DFT results

According to GLLB-SC, trigonal ordered Mg0.25Zn0.75O (space group No. 156) (+1.6% biaxial strain in the (0001) plane) has a hole mass (harmonic mean over directions) of 0.932 m_e. According to PBE, monoclinic ZrO2 (space group P21/c) (+0.75% biaxial strain in the (001) plane) (remark: doubtful) has a hole mass (harmonic mean over directions) of 2.457 m_e. At the PBE level, cubic As4Mg3Y2 (space group No. 215) (+1.5% biaxial strain in the (001) plane) shows a hole mass (harmonic mean over directions) of 0.485 m_e, an energy relative to the unstrained cell of 3.257 meV/atom and a mean in-plane stress, positive in tension of 1.188 GPa. At the PBEsol+D3(BJ)-ATM level, hexagonal Ca2H3O6P (space group No. 189) (remark: doubtful) shows a hole mass (harmonic mean over directions) of 1.457 m_e. At the r2SCAN level, InAl5P2As4 (space group Pmm2) (+2.4% biaxial strain in the (010) plane, other dimensions held) shows a hole mass (harmonic mean over directions) of 0.263 m_e. According to PBEsol, SnSi4Ge5 (space group Cm) (remark: doubtful: the gap is so narrow that the bands may be inverted) has a hole mass (harmonic mean over directions) of 0.120 m_e. According to PBEsol, hexagonal Be2ClN2Y (space group No. 187) (remark: doubtful) has a hole mass (harmonic mean over directions) of 1.182 m_e. At the PBEsol level, orthorhombic ScTaO4 (scandium tantalate) (space group No. 36) (at 10 GPa) shows a hole mass (harmonic mean over directions) of 2.256 m_e. According to PBEsol, tetragonal AsMg2RbSe (space group No. 119) has a hole mass (harmonic mean over directions) of 0.963 m_e. At the PW91 level, cubic zirconium oxysulfide shows a hole mass (harmonic mean over directions) of 0.633 m_e. At the PBE level, tetragonal ordered Hf0.75Zr0.25O2 (space group No. 115) (+1.5% uniaxial strain along [100], other dimensions held) (remark: doubtful: the differences between the cells may be largely numerical noise or rounding) shows a hole mass (harmonic mean over directions) of 1.562 m_e. At the AM05 level, monoclinic O5SnW (space group No. 9) (-3% uniaxial strain along [010], other dimensions held) (remark: doubtful) shows a hole mass (harmonic mean over directions) of 7.688 m_e.